DFT results

compound	symmetry	functional	result
LaMo$_6$Se$_4$S$_4$	P1	r2SCAN	Bader volume averaged over La sites 21.9 Å3; Bader volume averaged over Mo sites 13.7 Å3; Bader volume averaged over Se sites 26.1 Å3; Bader volume averaged over S sites 23.2 Å3
Bi4Co6O19	R3	r2SCAN+U	Bader volume averaged over Bi sites 16.2 Å3; Bader volume averaged over Co sites 6.4 Å3; Bader volume averaged over O sites 11.0 Å3
TiCrP	P$\bar{6}$2m	r2SCAN	Bader volume averaged over Ti sites 9.4 Å3; Bader volume averaged over Cr sites 11.4 Å3; Bader volume averaged over P sites 17.2 Å3
KLaSnSe4	P21	r2SCAN+rVV10	Bader volume averaged over K sites 22.4 Å3; Bader volume averaged over La sites 22.4 Å3; Bader volume averaged over Sn sites 19.8 Å3; Bader volume averaged over Se sites 38.4 Å3
Bi$_2$InS$_4$F	C2/m	r2SCAN	Bader volume averaged over Bi sites 22.9 Å3; Bader volume averaged over In sites 14.9 Å3; Bader volume averaged over S sites 27.3 Å3; Bader volume averaged over F sites 17.1 Å3
CaCu8Zn3	P3m1	r2SCAN	Bader volume averaged over Ca sites 12.1 Å3; Bader volume averaged over Cu sites 13.7 Å3; Bader volume averaged over Zn sites 14.5 Å3
RaHBr	P4/nmm	r2SCAN+rVV10	Bader volume averaged over Ra sites 30.5 Å3; Bader volume averaged over H sites 12.6 Å3; Bader volume averaged over Br sites 38.3 Å3
Zr$_2$AsPS$_2$	Imm2	r2SCAN	Bader volume averaged over Zr sites 12.7 Å3; Bader volume averaged over As sites 22.1 Å3; Bader volume averaged over P sites 21.4 Å3; Bader volume averaged over S sites 21.7 Å3
C$_{10}$H$_{16}$N$_6$NiO$_6$	P2$_1$/c	r2SCAN+rVV10	Bader volume averaged over Ni sites 9.0 Å3; Bader volume averaged over C sites 8.4 Å3; Bader volume averaged over O sites 14.7 Å3; Bader volume averaged over N sites 15.5 Å3; Bader volume averaged over H sites 5.3 Å3
Ba$_6$Ca$_2$RuIr$_3$O$_{18}$	Cm	r2SCAN	Bader volume averaged over Ba sites 23.2 Å3; Bader volume averaged over Ca sites 10.5 Å3; Bader volume averaged over Ru sites 9.7 Å3; Bader volume averaged over Ir sites 10.9 Å3; Bader volume averaged over O sites 13.2 Å3
RbVO(SO4)2	P212121	r2SCAN	Bader volume averaged over Rb sites 27.5 Å3; Bader volume averaged over V sites 6.6 Å3; Bader volume averaged over S sites 3.6 Å3; Bader volume averaged over O sites 15.9 Å3
NaHI$_2$O$_6$	C2/c	r2SCAN	Bader volume averaged over Na sites 9.5 Å3; Bader volume averaged over H sites 1.2 Å3; Bader volume averaged over I sites 18.1 Å3; Bader volume averaged over O sites 18.2 Å3